ZrCoAs (space group F-43m), +2.4% biaxial strain in the (001) plane / LDA / volume: 16 Å³/atom
cadmium zinc indium oxide (CdZn2In2O6) (space group R3m), under 5 GPa pressure / PBEsol / volume: 13 Å³/atom
Ru4RhAl5 (space group P4/mmm) / HSE06 (remark: doubtful: it includes the strain energy of another functional's geometry) / energy of formation: -0.9 eV/atom
BaMg7O8 (space group P-6m2) / PBEsol / energy of formation: -2.4 eV/atom
lanthanum platinum nickel silicide (LaPtNiSi) (space group R3m), lattice fixed to that of LaPtNiAl / LDA / calculated band gap: 0.0 eV
ordered Sr0.5Ca0.5Ag2S2 (space group C2/m) / PBEsol / hole mass (harmonic mean over directions): 0.336 m_e / shear modulus (Hill average): 28.50 GPa / Young's modulus (Hill average): 75.03 GPa / Poisson's ratio (Hill average): 0.316 / longitudinal speed of sound in a polycrystal: 4.370 km/s
ruthenium tetraoxide (space group C2/c), under 1.5 GPa pressure / HSE06+D3 / longest distance from O to its first shell of neighbours: 1.669 Å / change in volume: -10.20 %
potassium cadmium tin oxide (K2CdSnO4) (space group I-4) / r2SCAN+D3(BJ)-ATM / static permittivity: 10
HfMoCN (space group P-6) / MACE-MPA-0 (machine-learned potential) / lowest optical phonon at the zone centre (negative if imaginary): 40.07 cm⁻¹
Ga3As3Te4Se2 (space group P-1) / r2SCAN / bulk modulus: 40 GPa
ordered Ge0.5Si0.5C (space group P-6m2), uniaxially strained by -0.5% along [11-20] / HSE06+D3(BJ) / calculated smallest direct gap: 2.352 eV / energy relative to the unstrained cell: 0.519 meV/atom / uniaxial stress, positive in tension: -2.372 GPa
CaNaAt3 (space group P63/mmc), under 1 GPa pressure / r2SCAN (remark: doubtful: two programs disagree under PBEsol) / birefringence (extraordinary less ordinary index): -0.030
Mo-Pt-Rh compound Mo4Pt3Rh (space group Cmm2) / r2SCAN / energy of formation: -0.3 eV/atom
barium silver oxide (BaAgO2) (space group P4/mmm) / PBEsol / volume: 16 Å³/atom
Lu3ZrO (space group Pm-3m) / PBEsol (remark: without LO-TO splitting) / top optical phonon: 335 cm-1
CdHgSe2 (space group I-42d) / MACE-MPA-0+D3(BJ) (machine-learned potential) / volume: 29 Å³/atom
CoRh2Ir (space group I-4m2) / rMS-RPBEl / density of states within about 0.2 eV of the Fermi level: 0.860 states/eV per atom / mean Fermi velocity: 4.111 10⁵ m/s / spin polarisation near the Fermi level: -13.05 % / largest spin moment on one atom: 1.990 μB
Fr2Rb6Te3Se (space group Fmm2) / PBEsol / longitudinal speed of sound in a polycrystal: 2.233 km/s / transverse speed of sound in a polycrystal: 1.136 km/s / elastic Debye temperature: 102.7 K
Ta-Pt compound TaPt2 (space group I4/mmm) / r2SCAN / lattice constant a: 3.390 Å / lattice constant c: 8.434 Å / density: 19.57 g/cm³ / mean distance to the nearest neighbour: 2.740 Å / shortest distance from Pt to another atom: 2.731 Å
CaY3Pt4Zn2 (space group C2), on the lattice of CaY3Pt4Cd2 / r2SCAN (remark: without LO-TO splitting) / top optical phonon: 221 cm-1
GaAlP2 (space group P-4m2), -2.4% biaxial strain in the (110) plane / LDA / volume: 20 Å³/atom
TaSi3C4 (space group P3m1) / r2SCAN / energy of formation: -0.2 eV/atom
BiSbS3 (space group Pmn21), lattice fixed to that of BiSbSe3 / rVV10 / lowest optical phonon at the zone centre (negative if imaginary): -35.96 cm⁻¹
strontium silver gallium germanide (SrAg2GaGe) (space group I4mm) / HISS / volume: 22 Å³/atom
gold aluminum selenide (AuAlSe2) (space group I-42d) / PET-OMAD-S (machine-learned potential) / lowest optical phonon at the zone centre (negative if imaginary): -34.06 cm⁻¹
SrTiPt2Ga (space group I-4m2) / PET-MAD-S 1.6 (machine-learned potential) / elastic constant C44: 41.45 GPa / Poisson's ratio (Hill average): 0.347 / longitudinal speed of sound in a polycrystal: 3.878 km/s / transverse speed of sound in a polycrystal: 1.877 km/s / elastic Debye temperature: 230.7 K
InTlCaBrCl3 (space group Cm) / PBEsol / mean electron mass: 0.61 m_e
lithium indium oxide (Li5InO4) (space group P2/m) / LDA / calculated smallest direct gap: 3.513 eV
Pd-Ag compound Pd3Ag (space group Pm-3m), under biaxial strain of -1.5% in the (001) plane / MVS / density of states within about 0.2 eV of the Fermi level: 1.003 states/eV per atom
beryllium mercury sulfide (BeHg3S4) (space group P-43m) / TM / volume: 22 Å³/atom
V-Ag-Ga compound V2AgGa (space group P4/mmm) / MACE-MPA-0 (machine-learned potential) / shear modulus (Hill average): 37.86 GPa / Young's modulus (Hill average): 104.3 GPa / elastic constant C11: 150.5 GPa / elastic constant C12: 144.8 GPa / elastic constant C13: 112.0 GPa / elastic constant C33: 246.0 GPa
ordered HgS0.4Se0.4Te0.2 (space group Imm2) / M08-SO / calculated band gap: 0.9 eV